Computed values

r2SCAN gives nickel(II) orthosilicate olivine a net magnetization of 0.0 μB per atom.

PBEsol predicts that Ni7Ir [Fm-3m] has an average volume per atom of 11 A^3/atom.